| compound | space group | case | functional | remark | result |
|---|---|---|---|---|---|
| RhCo2Pt | I-4m2 | - | SevenNet-0 (machine-learned potential) | - | elastic constant C$_{44}$ 86.81 GPa; ν$_H$ 0.389; longitudinal wave velocity of the polycrystalline aggregate 4.818 km/s; transverse elastic wave velocity in the polycrystal 2.058 km/s; Debye temperature from elastic constants 294.0 K |
| ordered GaP$_{0.5}$As$_{0.5}$ | Pmc2$_1$ | - | HSE06 | - | volume per atom 21.5 Å³/atom |
| La3Bi7 | Cmmm | (100) surface, 9.7 Å film | r2SCAN | - | surface energy per unit area 0.41 J m⁻² |
| CsKPdH2 | I4mm | - | MACE-MPA-0 (machine-learned potential) | without LO-TO splitting | ω$_{max}$(Γ) 1690 cm⁻¹ |
| ordered Mg$_{0.5}$Hg$_{0.5}$S | Pmc2$_1$ | - | r2SCAN | - | directionally averaged hole effective mass (harmonic mean) 0.567 m₀ |
| ordered Hf$_{0.75}$Zr$_{0.25}$S$_{1.25}$Te$_{0.75}$ | Pm | V$_\text{Hf}$[0] defect (4-fold site), 24 atoms/cell | r2SCAN+D3(BJ) | - | total magnetic moment per cell 0.000 μB; maximum atom-resolved spin moment 0.000 μB |
| MgCd4SeTe4 | Cm | (010) surface, 6.8 Å film | TM | doubtful: it includes the strain energy of another functional's geometry | surface energy per unit area 0.34 J m⁻² |
| α-copper indium diselenide | - | Hg$_\text{Cu}$ defect, 1 in every 8 substituted | HSE06 | doubtful: it includes the strain energy of another functional's geometry | substitution energy 1.48 eV |
| MgZn$_6$S$_7$ | R3m | As$_\text{S}$ defect (site 7 of 7), 1 in every 21 substituted | r2SCAN | - | lattice constant a 3.824 Å; c 66.55 Å; average nearest-neighbor distance at the 4-coordinate dopant site 2.504 Å; per-atom volume change ΔV/V$_0$ 0.892 % |
| Mn$_2$GeSe$_4$ | I$\bar{4}$2m | (101)-oriented surface, 5.1 Å thick film | HSE06 | not the ground state | net spin moment 1.43 μ_B/atom |
| calcium tungstate (CaWO$_4$) | I4$_1$/a | Au$_\text{W}$ defect, 1 in every 8 substituted | HSE06 | - | substitution energy 14.89 eV |
| Au$_{12}$CuIn$_3$ | P4/mmm | Sn$_\text{In}$ defect (site 1 of 2), 1 in every 6 substituted | r2SCAN | - | D(E) averaged from about 0.4 eV below to about 0.4 eV above E$_F$ 0.313 states/eV per atom |
| V$_2$AuS$_4$ | Imm2 | v$_\text{S}$[0] defect (4-fold site), 35-atom cell, chemical potentials of the pure elements | r2SCAN | doubtful | energy of formation 1.90 eV |
| Ca$_5$GaGe$_2$ | I4/mcm | Sn$_\text{Ga}$ defect, 1 in every 4 substituted | HSE06 | doubtful: the average over energy may be far from the value at the Fermi level itself, and can even change the other way | D(E) averaged from about 0.4 eV below to about 0.4 eV above E$_F$ 0.437 states/eV per atom |
| CaMg$_2$Cu$_4$ | - | (100) thin film, slab thickness of about 8 Å, indexed in the ordered cell, Cu atoms nearest the surface replaced with Ag | optB88-vdW | doubtful | D(E) averaged from about 0.2 eV below to about 0.2 eV above E$_F$ 0.274 states/eV per atom |
| MgZn$_2$SSe$_2$ | I$\bar{4}$m2 | (100)-oriented surface, 4.0 Å thick film | LDA | doubtful: it includes the strain energy of another functional's geometry | surface energy per unit area 0.46 J m⁻² |
| Hf2WAl3 | R-3m | - | PBEsol | - | D(E) averaged from about 0.4 eV below to about 0.4 eV above E$_F$ 0.628 states/eV per atom |
| LaRh2CoB | P4/mmm | - | r2SCAN | - | D(E) averaged from about 0.4 eV below to about 0.4 eV above E$_F$ 0.380 states/eV per atom; spin polarization around the Fermi energy -69.24 %; maximum atom-resolved spin moment 1.144 μB |
| TiNb2Ru3 | P-3m1 | (11-20) surface, 4.4 Å film | SevenNet-l3i5 (machine-learned potential) | - | surface energy per unit area 1.69 J m⁻² |
| dicalcium cuprate (Ca$_2$CuO$_3$) | Immm | - | LDA | - | D(E) averaged from about 0.2 eV below to about 0.2 eV above E$_F$ 0.116 states/eV per atom |
| Mg$_2$ZnN$_2$ | C2/m | (100)-oriented surface, 9.3 Å thick film | PBEsol | - | EA 3.71 eV |
| orthorhombic Cd4 Hg2 S1 Se1 Te4 | C222, #21 | - | Stillinger-Weber (force field) | - | transverse elastic wave velocity in the polycrystal 1.797 km/s; Debye temperature from elastic constants 190.0 K |
| CrGaSe$_3$ | Cc | Ti$_\text{Cr}$ defect, 1 in every 6 substituted | HISS | doubtful | calculated widest gap in the density of states around E$_F$ 1.522 eV |
| In8GaBi2 | Immm | (001) surface, 8.1 Å film | r2SCAN | - | average nearest-neighbor distance 3.128 Å; slab thickness d between the centres of the outermost atoms 6.934 Å; separation of the closest pair of atoms 2.979 Å |
| GeSi$_2$ | I4$_1$/amd | (101)-oriented surface, H-capped slab of thickness 15.2 Å | r2SCAN+rVV10 | - | EA 3.61 eV |
| Sn$_2$TiO$_4$ | P4$_2$/mbc | Pt$_\text{Sn}$ defect, 1 in every 8 substituted | PBEsol | - | substitution energy 4.36 eV |
| Sr$_2$Cu | Pnma | La$_\text{Sr}$ defect (site 1 of 2), 1 in every 16 substituted | PBEsol | - | D(E) averaged from about 0.4 eV below to about 0.4 eV above E$_F$ 0.914 states/eV per atom |
| Ba$_5$TaNb$_3$O$_{15}$ | P3m1 | - | r2SCAN | - | calculated band gap 3.37 eV |
| Zr$_3$Se$_4$Te$_2$ | C2/m | - | r2SCAN | doubtful: it includes the strain energy of another functional's geometry | formation energy from the elements -1.40 eV atom⁻¹ |
| Sc5ZrIn4 | P4/mmm | neutral Sc vacancy (site 2 of 3), 40-atom cell | r2SCAN | - | mean radial displacement of the defect's first coordination shell (positive outward) -0.078 Å; max. displacement of host atoms 0.122 Å |
| LaRhNiSi$_2$ | I$\bar{4}$m2 | - | r2SCAN | - | volume per atom 17.0 Å³/atom |
| Zn$_3$BPO$_7$ | Cm | Fe$_\text{Zn}$ defect (site 1 of 3), 1 in every 12 substituted | HSE06 | - | calculated electronic gap between occupied and empty levels 3.251 eV; total magnetic moment per cell 4 μB; maximum atom-resolved spin moment 3.560 μB |